formula	system	functional	remark	result
amorphous InGaZnO₄ capped with amorphous HfO₂	O vacancy with added 2 H (charge +4; 5.5 Å into the amorphous InGaZnO4 from the interface; nearest its centre are H at 1.5 Å, O at 1.9 Å and Ga at 1.9 Å) in a stack	PBEsol on HSE06 geometries	atoms' shifts narrowly missed their lab check; one small model of the interface; includes a wider rearrangement of the stack; atoms move off their sites; the passivant doesn't stay bonded at the defect	initial-state O 1s binding energy shift due to the defect, for a single atom 2.5 Å from the defect centre 0.60 eV; initial-state Ga 2p binding energy shift due to the defect, for a single atom 2.5 Å from the defect centre 1.14 eV; defect-induced O 1s core-level binding energy shift (initial-state approximation, single atom at 3.2 Å from the defect centre, lower-valued of 2 groups there) 0.72 eV; initial-state O 1s core-electron binding energy shift (ΔCEBE) induced by the defect on one atom lying 3.2 Å from its centre, the higher in value of 2 classes at that radius 0.82 eV; initial-state O 1s binding energy shift due to the defect, for a single atom 3.4 Å from the defect centre 1.31 eV; initial-state Zn 2p binding energy shift due to the defect, for a single atom 3.5 Å from the defect centre 0.39 eV
monoclinic HfO2(001) on amorphous SiO2	O vacancy (charge -1; spin moment 1 μB; 2.5 Å into the monoclinic HfO2 from the interface; nearest its centre are Hf at 1.9 Å, Hf at 2.1 Å and Hf at 2.2 Å) in a stack	PBEsol on HSE06 geometries	atoms' shifts narrowly missed their lab check; one small model of the interface	initial-state O 1s binding energy shift due to the defect, for a single atom 3.5 Å from the defect centre -0.27 eV; defect-induced O 1s core-level binding energy shift (initial-state approximation, single atom at 3.7 Å from the defect centre, lower-valued of 2 groups there) -0.36 eV; initial-state O 1s core-electron binding energy shift (ΔCEBE) induced by the defect on one atom lying 3.7 Å from its centre, the higher in value of 2 classes at that radius -0.25 eV; initial-state O 1s binding energy shift due to the defect, for a single atom 3.8 Å from the defect centre -0.27 eV
model 2 of the amorphous SiO₂/amorphous InGaZnO₄ heterostructure	Al on Ga's site with added H (charge +1; 6.3 Å into the amorphous InGaZnO4 from the interface; nearest its centre are O at 1.1 Å, H at 1.3 Å and Al at 1.3 Å) in a stack	PBEsol on HSE06 geometries	atoms' shifts narrowly missed their lab check; one small model of the interface; includes a wider rearrangement of the stack	initial-state O 1s binding energy shift due to the defect, for a single atom 1.1 Å from the defect centre -0.27 eV; initial-state O 1s binding energy shift due to the defect, for a single atom 2.0 Å from the defect centre -0.23 eV; initial-state O 1s binding energy shift due to the defect, for a single atom 2.1 Å from the defect centre 0.92 eV; initial-state O 1s binding energy shift due to the defect, for a single atom 2.4 Å from the defect centre -0.31 eV; initial-state Zn 2p binding energy shift due to the defect, for a single atom 2.6 Å from the defect centre 0.20 eV; initial-state In 3d binding energy shift due to the defect, for a single atom 2.8 Å from the defect centre 0.22 eV
non-crystalline HfO₂ on top of a single MoS₂ monolayer	O vacancy (charge +2; 3.1 Å into the amorphous HfO2 from the interface; nearest its centre are Hf at 2.1 Å, Hf at 2.2 Å and O at 2.2 Å) in a stack	PBEsol on HSE06+D3(BJ) geometries	atoms' shifts narrowly missed their lab check; one small model of the interface	initial-state O 1s core-electron binding energy shift (ΔCEBE) induced by the defect on one atom lying 3.3 Å from its centre, the higher in value of 2 classes at that radius 0.42 eV; initial-state O 1s binding energy shift due to the defect, for a single atom 3.4 Å from the defect centre 0.42 eV; initial-state Hf 4f binding energy shift due to the defect, for a single atom 3.5 Å from the defect centre 0.38 eV; initial-state O 1s binding energy shift due to the defect, for a single atom 3.6 Å from the defect centre 0.24 eV
amorphous SiO₂ with an orthorhombic Hf₀.₅Zr₀.₅O₂(100) overlayer	O vacancy with added 2 H (charge 0; 0.3 Å into the amorphous SiO2 from the interface; nearest its centre are H at 1.4 Å, O at 1.5 Å and O at 1.8 Å) in a stack	PBEsol on HSE06 geometries	atoms' shifts narrowly missed their lab check; one small model of the interface; the alloy is an ordered stand-in; atoms move off their sites	initial-state O 1s binding energy shift due to the defect, for a single atom 1.5 Å from the defect centre -0.23 eV; initial-state O 1s binding energy shift due to the defect, for a single atom 1.8 Å from the defect centre 0.04 eV; initial-state Si 2p binding energy shift due to the defect, for a single atom 1.8 Å from the defect centre -0.39 eV; initial-state Hf 4f binding energy shift due to the defect, for a single atom 2.6 Å from the defect centre -0.07 eV; initial-state O 1s binding energy shift due to the defect, for a single atom 2.7 Å from the defect centre -1.34 eV; initial-state O 1s binding energy shift due to the defect, for a single atom 2.9 Å from the defect centre -0.04 eV
β-Ga₂O₃(2̄01) capped with amorphous Al₂O₃	O vacancy (charge +2; 0.8 Å into the β-Ga2O3 from the interface; nearest its centre are O at 1.9 Å, Ga at 2.2 Å and Ga at 2.3 Å) in a stack	PBEsol on HSE06 geometries	atoms' shifts narrowly missed their lab check; one small model of the interface; the glass has partly ordered; includes a wider rearrangement of the stack	initial-state O 1s core-electron binding energy shift (ΔCEBE) induced by the defect on one atom lying 2.8 Å from its centre, the higher in value of 2 classes at that radius 0.76 eV; defect-induced O 1s core-level binding energy shift (initial-state approximation, single atom at 2.9 Å from the defect centre, lower-valued of 2 groups there) 0.42 eV; initial-state O 1s core-electron binding energy shift (ΔCEBE) induced by the defect on one atom lying 2.9 Å from its centre, the higher in value of 2 classes at that radius 0.58 eV; initial-state O 1s binding energy shift due to the defect, for a single atom 3.0 Å from the defect centre 0.70 eV; initial-state Al 2p binding energy shift due to the defect, for a single atom 3.0 Å from the defect centre 0.53 eV; initial-state O 1s binding energy shift due to the defect, for a single atom 3.1 Å from the defect centre 0.46 eV